compound; space group; system; expt.; theory; result
Sc7Ni3P3S5; Pm; -; -; DFT-r2SCAN; "density 3.98 g cm⁻³; ΔE vs. competing phases 18 meV atom⁻¹; cohesive energy per atom 5.44 eV per atom; electronic DOS g(EF) 0.34 per eV per atom"
SrCaAgF5; Cmcm; -; -; DFT-r2SCAN; "density 4.71 g cm⁻³; ΔE vs. competing phases 20 meV atom⁻¹; cohesive energy per atom 4.84 eV per atom"
Cr2ZrSe5; Cmc21; -; -; r²SCAN+rVV10; "density 5.52 g cm⁻³; cohesive energy per atom 4.46 eV per atom"
YPSe3; P21; -; -; r²SCAN+rVV10; "density 4.63 g cm⁻³; ΔE vs. competing phases 24 meV atom⁻¹; cohesive energy per atom 4.33 eV per atom"
GdAlO2; P-3; -; -; DFT-r2SCAN; "density 7.19 g cm⁻³; ΔE vs. competing phases 94 meV atom⁻¹; cohesive energy per atom 6.33 eV per atom; electronic DOS g(EF) 0.09 per eV per atom"
ZnNiZrO5; P-1; -; -; r²SCAN+U; "density 5.94 g cm⁻³; ΔE vs. competing phases 86 meV atom⁻¹"
HgNbSe3; P1; -; -; r²SCAN+rVV10; "density 7.07 g cm⁻³; ΔE vs. competing phases 36 meV atom⁻¹; cohesive energy per atom 3.79 eV per atom; electronic DOS g(EF) 0.29 per eV per atom"
ScAgSn; P4/nmm; NSP calculation; -; DFT-r2SCAN; "density 6.96 g cm⁻³; cohesive energy per atom 3.86 eV per atom; electronic DOS g(EF) 0.261 per eV per atom"
Ga2Te3; C2/m; no spin; "Ga2Te3 (F-43m): cohesive energy = 3.04 eV per atom (heats of formation); Ga2Te3 (α, F-43m): density = 5.57 g/cm³ (300 K)"; r²SCAN+rVV10; "density 5.41 g cm⁻³; cohesive energy per atom 3.05 eV per atom; electronic DOS g(EF) 0.138 per eV per atom"
V2O5; C2/c; -; V2O5 (Pmmn): density = 3.36 g/cm³ (293 K), cohesive energy = 5.68 eV per atom (atomization enthalpy at 298 K, from measured heats, thermochemical cycle); DFT-r2SCAN; "density 2.96 g cm⁻³; ΔE vs. competing phases 36 meV atom⁻¹; cohesive energy per atom 5.80 eV per atom"
Mg2Al2C2S; R-3m; -; -; r²SCAN+rVV10; "density 2.92 g cm⁻³; ΔE vs. competing phases 39 meV atom⁻¹; cohesive energy per atom 4.82 eV per atom"
Y2C3Sb; R-3m; -; -; r²SCAN+rVV10; "density 4.77 g cm⁻³; ΔE vs. competing phases 251 meV atom⁻¹; cohesive energy per atom 6.20 eV per atom; electronic DOS g(EF) 0.19 per eV per atom"